amorphous Si3N4 with 4.3 NH2 and 4.3 NH per nm², etch step (*N)2(*NH)SiF + H2O(g) → (*N)2SiF(OH)···*NH2 (H2O adding across the Si-N back bond (to *NH)), at the Si that starts bonded to F at 1.61, N at 1.70, N at 1.78 and N at 1.82 Å, 1.16 nm² cell by r2SCAN+rVV10 (remark: not checked against measurements; one patch of a glass that a learned potential made; one site of one small amorphous model; the surface is metastable, as it has a lower form) → energy of adsorption before reaction (negative = favourable) -0.71 eV
Sn_W substitutional defect in amorphous Ta40W35Si25, averaged over the different sites by RPBE on r2SCAN geometries (remark: not checked against measurements; a learned potential made the glass; only 1 site gave a value; sites were chosen for an easy hop of the host's atom) → Eb(solute–V_W), neighbouring pair, positive for attraction 0.14 eV, migration barrier into a neighboring W vacancy 0.90 eV, difference in vacancy-mediated diffusion activation energy from W self-diffusion, taken as barrier difference less vacancy binding energy -1.82 eV
the gas-phase dissociation P(SMe)3 → P(SMe)2 + SMe by B2GP-PLYP-D3(BJ)//ωB97X-D3(BJ) (remark: not checked against measurements) → dissociation energy at 0 K 2.58 eV
amorphous mixed oxide of indium, gallium and zinc in the atomic proportions 2:1:3, O atom (neighbours Zn at 2.02 Å (which has 5 O), Ga at 2.07 Å (5 O), In at 2.15 Å (5 O), In at 2.25 Å (6 O)), defect-free, melt-quenched sample 2, broadened by 1 eV, energy scale aligned to the experimental peak of ZnO by r2SCAN with a full core hole (remark: such values missed their lab check; a learned potential made the glass) → E_onset (O K-edge, σ = 0.25 Mb) 531.81 eV, O K-edge XAS intensity-weighted average energy (IWAE, 528–548 eV) 538.32 eV, O K-edge XAS peak position (1st of 3 peaks) 534.4 eV, O K-edge absorption peak energy (2nd of 3 peaks) 537.9 eV, hν at O K-edge XAS peak 3 of 3 541.2 eV
α-Al2O3 (space group R-3c), Hg on Al's site, charge 0, spin 1/2, about C1 symmetry, nucleus: O with 4 Al at 1.84 to 2.00 Å, 6.01 Å from the atom with the most spin by PBEsol on HSE06 geometries → isotropic part of the ¹⁷O hyperfine tensor -6.19 MHz, anisotropic part b of the ¹⁷O hyperfine interaction (A∥ = a_iso + 2b) -4.41 MHz, ¹⁷O nuclear quadrupole coupling e²Qq/h 2.02 MHz, integrated spin magnetization in the atom's Voronoi volume 0.026 electrons
reaction SiH2Cl2* → SiH2Cl* + Cl* on Si-terminated C54-TiSi2(111) precovered with 3.9 (Cp) per nm², lateral cell area: 1.82 nm² by harmonic transition-state theory on RPBE//rev-vdW-DF2 (remark: the layer has a lower arrangement that the search missed; the barrier may be too high, as the path starts above the reactants' lowest state; only an estimate, as no saddle converged; further bonds break past the saddle; the reactant is unbound in this method, so this means little) → log10(kf/s⁻¹) at 200 °C -3.6, log10(kf/s⁻¹) at 300 °C -1.0, log10(kf/s⁻¹) at 400 °C 0.7
Mg5/Rh(111), most stable configuration found, no reaction with the surface by r2SCAN+rVV10 (remark: this method missed its lab check; the program warned about an electronic state; the slab's magnetism may be an artefact) → −E_form per atom of the adsorbed cluster, relative to isolated adatoms (positive = stable) -0.05 eV, energy to remove one atom from the cluster as an isolated adatom -0.06 eV, E_f/atom, referenced to the bulk metal -0.96 eV, cohesive energy per atom of the adsorbed cluster, including its bonding to the surface, vs. free atoms (positive = bound) 2.78 eV, dissociation energy into adsorbed 3-atom and 2-atom clusters -0.14 eV
amorphous Ga-Zn mixed oxide with a molar Ga-to-Zn ratio of 1:2, O atom (bonded to 3 Zn; 3.43 Å from the defect) at interstitial H (charge -1; as a hydroxyl; nearest metals Zn at 2.3 Å, Zn at 2.4 Å, Zn at 2.4 Å, Zn at 2.7 Å and Ga at 2.9 Å) by HSE06 on r2SCAN geometries (remark: such values missed their lab check; a learned potential made the glass; it may ionize in a larger cell; metals trap two of the electrons, and in HSE06 such forms are almost never as stable as charge +1; includes a lasting rearrangement of the glass) → electric quadrupole coupling constant C_Q of the O-17 nucleus 5.36 MHz
low-quartz SiO2(0001), initially bare with surface Si-O-Si linkages, after 3.5 O per square nanometer are each substituted with 2 Cl, A = 1.44 nm² per surface cell by r2SCAN+rVV10 (remark: a rebuilt layer, which a real surface needn't reach) → no. of broken back bonds (whole cell) 13
isolated Ti adatom at a close-packed step edge of Pt(100) by transition-state theory on PBEsol with r2SCAN+rVV10's prefactor (remark: the same calculation in r2SCAN+rVV10 missed its lab check on barriers; the adatom is metastable, as it's lower once it enters or rearranges the surface) → ledge-diffusion hop rate per path along the step bottom at 25 °C 0.00035 s⁻¹, ledge-diffusion hop rate per path along the step bottom at 100 °C 0.64 s⁻¹, ledge-diffusion hop rate per path along the step bottom at 250 °C 3400 s⁻¹, ledge-diffusion hop rate per path along the step bottom at 400 °C 390000 s⁻¹
H_i point defect near the interface of a-HfO2 on a-In2O3, site in a-In2O3 at 4.9 Å from interface no. 1, bound to 1 O in the +1 state and to 1 In in the -1 state by TASK (remark: one site in one model; one charge is only metastable; the same calculation in HSE06 missed its lab check) → ε(+1/-1) − E_VBM, a-In2O3 3.22 eV
AlCpI adsorbed on Al-terminated NiAl(100) by RPBE//rev-vdW-DF2 (remark: the same calculation in rev-vdW-DF2 missed its lab check; an adsorbate's ring lies on the surface, and has nearly left its metal; some starts fell apart, so it may be short-lived) → formation energy taking Al(s), CH4(g), HI(g) and H2(g) as the reference states 4.35 eV